Simulation summary

According to hybrid DFT (HSE06), the C–In complex (C(O)–In(Hf)) in monoclinic hafnium(IV) oxide (charge 0, spin 1/2, on the O site with 3 Hf at a mean 2.08 Å, about C1 symmetry, nucleus: O with 4 Hf at 2.12 to 2.26 Å, 2.64 Å from the atom with the most spin) has a principal ¹⁷O hyperfine value (smallest in size) of -8.26 MHz, a principal ¹⁷O hyperfine value (middle in size) of -8.40 MHz, a principal ¹⁷O hyperfine value (largest in size) of -17.7 MHz and a core-polarization part of the isotropic ¹⁷O hyperfine coupling of 2.21 MHz. At the hybrid DFT (HSE06) level, Ti substituting for Zr (Ti(Zr)) in monoclinic zirconium(IV) oxide (charge -1, spin 1/2, about C1 symmetry, nucleus: O with 3 Zr at 2.13 to 2.23 Å and 1 Ti at 2.18 Å, 2.18 Å from the atom with the most spin) shows a principal ¹⁷O hyperfine value (smallest in size) of -2.53 MHz, a principal ¹⁷O hyperfine value (middle in size) of 3.24 MHz, a principal ¹⁷O hyperfine value (largest in size) of 4.12 MHz and a core-polarization part of the isotropic ¹⁷O hyperfine coupling of 0.39 MHz.